When Rb6MnInO6 in P-1 is calculated with r2SCAN+U, the shear modulus G is 14 GPa and the Young's modulus is 38 GPa.